First-principles data

1. HfO₂ in the polar orthorhombic Pca2_1 structure with Y replacing 6.25% of the cations and O vacancies on 1.56% (compensating) and 3.12% (uncompensated) of the O sites, stress-free, one quasi-random Hf30Y2O61 cell, single domain, axis 1 the long one and 3 along the polarization as counted from fluorite: DFT-PBEsol (remark: not checked against measurements; an electronic state is unsure) elastic constant C44 86 GPa, elastic constant C55 82 GPa, elastic constant C66 118 GPa
2. unimolecular decomposition of the isolated, weakly bound AuCl(NH₃)⁻ complex to AuCl⁻ and NH₃: ωB97M-V//ωB97X-D3(BJ) (remark: not checked against measurements) dissociation energy at 0 K 0.28 eV
3. a-InGaZnO₄ cooled at a rate of 3 × 10¹² K/s, H atom (neighbours Zn at 1.61 Å (which has 3 O), In at 2.02 Å (4 O); nearest O at 2.59 and 2.65 Å) at an O vacancy holding one H (charge -1; as H on metal; the missing O was bonded to 2 In, 1 Ga and 1 Zn; nearest metals In at 1.3 Å, In at 2.1 Å, Ga at 2.3 Å, Zn at 2.7 Å and Ga at 3.4 Å): LAK on r²SCAN geometries (remark: such values missed their lab check, which had only other elements; a learned potential made the glass; metals trap two of the electrons, and in HSE06 such forms are almost never as stable as charge +1) ²H quadrupolar coupling constant (C_Q) 0.064 MHz, η (EFG) 0.23
4. gas-phase dissociation Ge(SiMe3)Cl3⁺ → GeCl3 + SiMe3⁺: ωB97M-V//ωB97X-D3(BJ) (remark: not checked against measurements) dissociation energy at 0 K 0.39 eV
5. tetragonal Ti₂CN in I4₁/amd, no. 141, Si at the Ti position, an ordered alloy: DFT-r2SCAN QTAIM atomic charge q(Si) 2.90 e, μ(Si) 0.0 μ_B, V_rel -3.1 Å³, closest Si-N contact 2.01 Å, closest Si-C contact 2.03 Å
6. non-crystalline SiO₂ carrying 4.1 OH per nm² of surface, C atom (in C12H33HfN4; bonded to 3 H and C; C-C 1.53 Å; one of 3 alike) of reacted Hf(NEtMe)4 (turned into C12H33HfN4 (with H from the slab, on O)), coverage 0.69 per nm²: r²SCAN+rVV10 (remark: one small patch, and a learned potential made the glass; the surface is metastable, as it has a lower form; other products may be lower) r(C-H) 1.09 Å, vertical distance above the highest heavy atom of the adsorbate-free surface 3.1 Å
7. gas-phase dissociative ionization e⁻ + MoCp(OMe) → Mo(OMe)⁺ + Cp + 2 e⁻: ωB97M-V//ωB97X-D3(BJ) (remark: not checked against measurements) thermochemical threshold Eth(0 K) 11.31 eV
8. monoclinic hafnium oxide in P2₁/c, no. 14, complex formed by Zr at the Hf position and an O vacancy, charge +2, on the O site with 3 Hf at 2.04 to 2.14 Å, atom: Hf with 6 O at 2.02 to 2.15 Å, 2.3 Å from the defect: HSE06 ΔSCF on r²SCAN geometries (remark: such values missed their lab check, which had only other elements; the frozen core may make Hf's shifts 10 to 20% too large) Hf 4f core-electron binding energy shift (ΔCEBE) relative to the pristine lattice 0.58 eV
9. wurtzite Al₀.₆₇Sc₀.₃₃N with 4.17% Ti on the cation sublattice and 4.17% C on the anion sublattice, stress-free, one quasi-random Al30Sc16Ti2C2N46 cell: r²SCAN+rVV10 average Bader charge per Al atom 2.49 e, average Bader charge per Sc atom 1.88 e, average Bader charge per Ti atom 1.94 e, average Bader charge per N atom -2.26 e, average Bader charge per C atom -2.40 e
10. Σ67 (337)[1-10] symmetric tilt grain boundary in diamond-cubic Ge: DFT-HSE06 (remark: not checked against measurements; a lower structure may exist; may depend on the cell's size) grain-boundary energy, γGB 0.520 J/m2
11. heavily doped SiGe (F-43m) with 3.7% substitution of Ge by P ([P] = 8.7×10²⁰ cm⁻³), ordered alloy, periodic array of neutral dopants, at the undoped r2SCAN lattice, site symmetry -43m: DFT-r2SCAN (remark: not checked against measurements) mean NN distance dNN of P 2.365 Å, off-centre displacement of phosphorus 0.00 Å, mean nearest-neighbour distance at the substitution site in the pristine host 2.402 Å
12. the reaction SiClI3* → SiI3* + Cl* on Si-terminated ZrSi2(021) (axes c < a < b): harmonic transition-state theory on optB88-vdW//rev-vdW-DF2 (remark: the same calculation in rev-vdW-DF2 missed its lab check on barriers; the path may rise further; only an estimate, as no saddle converged) log10 of the forward rate coefficient in s⁻¹ at 200 °C 12.5, log10 of the forward rate coefficient in s⁻¹ at 300 °C 12.4, log10 of the forward rate coefficient in s⁻¹ at 400 °C 12.3, log10 of the reverse rate constant in s⁻¹ at 300 °C, per site at unit coverages -0.4, log10 of the reactive sticking probability at 300 °C 0.0